Calculated properties

* Mo(CH₂CHCHCH₂)₃* → Mo(CH₂CHCHCH₂)₂* + CH₂CHCHCH₂* on Mo(110) precovered with 11.4 H atoms/nm², 1.75 nm² surface supercell: harmonic transition-state theory on RPBE//rev-vdW-DF2 (remark: the barrier may be far too high, as the path may not begin at the reactant's lowest pose; may be too fast, as any rise to the separated fragments isn't counted) log10(reaction probability per collision from the gas) at 300 °C, site blocking by the layer ignored -17.8
* reaction Rh(EtCp)(chd)* → Rh(cyclo[C(CHCH3)CHCHCHCH])(chd)* + H* on Rh(111) precovered with 5.7 NH per nm², 1.57 nm² cell, chd: 1,3-cyclohexadiene: harmonic transition-state theory on r2SCAN+rVV10//rev-vdW-DF2 (remark: the same calculation in rev-vdW-DF2 missed its lab check on clean surfaces' barriers; the barrier may be too high, as the path starts above the reactants' lowest state; any barrier to entering the layer is left out; the slab's lower magnetic state isn't used; may be too fast, as any rise to the separated fragments isn't counted) log10(reaction probability per collision from the gas) at 300 °C, site blocking by the layer ignored -1.9
* reaction Ir(C2H4)2(Cp)* → Ir(C2H4)2* + (Cp)* on Ir(111) precovered with 7.4 O per nm², 1.61 nm² surface supercell: harmonic transition-state theory on RPBE//rev-vdW-DF2 (remark: the barrier may be far too high, as the path may not begin at the reactant's lowest pose; any barrier to entering the layer is left out; DFT didn't follow the whole path; may be too fast, as any rise to the separated fragments isn't counted) log10(reaction probability per collision from the gas) at 300 °C, site blocking by the layer ignored -22.4
* HCOOH* → HCOO* + H* on Ru(10-15) at a TMM precoverage of 2.2 nm⁻², 1.35 nm² cell, tmm: trimethylenemethane: harmonic transition-state theory on RPBE//rev-vdW-DF2 (remark: the layer has a lower arrangement that the search missed; the barrier may be too high, as the path starts above the reactants' lowest state; counts from the reactant's rearranged layer; the top may be too high, as its layer is in a higher form than the reactant's; the search may have missed a lower arrangement of the layer; any barrier to entering the layer is left out) log10(reaction probability per collision from the gas) at 300 °C, site blocking by the layer ignored -2.6